Computed values

Calculations on the point defect In(Sn) in Sn2Tl2S3 (#15) (site fraction 1/8) with optB86b-vdW (remark: doubtful: it includes the strain energy of another functional's geometry) yield an energy of substitution of 0.65 eV.

With PBEsol, we obtain for the point defect Ba(Sr) (next to 12 Al, 3 Ca and 1 Sr) in Al8CaSr3 (#160) (site fraction 1/12) a N(E) within ~0.4 eV of E_F of 0.547 states/eV per atom.